Calculated properties

MnRuCo2Pb2 (P-3m1) was studied in PBEsol, where its magnetic moment equals 0.92 μB per atom.
orthorhombic Hf$_2$NbO$_8$Zr (Pmm2, #25) (under uniaxial strain of -0.75% in the [100] direction) was studied in AM05 (remark: doubtful), where its density of states within about 0.4 eV of the Fermi level equals 0.257 states/eV per atom.
CoZnTe2 (P3m1) (+1.5% biaxial strain in the (11-20) plane, other dimensions held) was studied in PBE, where its mean distance to the nearest neighbour equals 2.600 Å, its shortest distance from Zn to its first shell of neighbours equals 2.661 Å and its longest distance from Zn to its first shell of neighbours equals 2.712 Å.
K3FeF6 (Fm-3m) was studied in AM05, where its magnetic moment equals 0.50 μB per atom.
orthorhombic B$_2$NSb (Cmm2, #35) was studied in PBE+D3(BJ), where its density of states within about 0.2 eV of the Fermi level equals 0.227 states/eV per atom and its mean Fermi velocity equals 6.479 10⁵ m/s.
Within PBEsol, hexagonal CGeNb$_2$ (P6$_3$/mmc, #194) (in the Nb$_2$CSn lattice) is found to have a lowest optical phonon at the zone centre (negative if imaginary) of 63.03 cm⁻¹.
Within PBE+U, monoclinic F$_8$MnRb$_2$V (P2/c, #13) is found to have a calculated gap between filled and empty bands at the mesh's k-points, which can be wider than the band gap (0 if under 0.1 eV) of 0.79 eV.
Within PBEsol, GeSi3 (Cm) (+0.5% uniaxial strain along [100]) is found to have a hole mass (harmonic mean over directions) of 0.180 m_e, an energy relative to the unstrained cell of 0.243 meV/atom and a uniaxial stress, positive in tension of 0.752 GPa.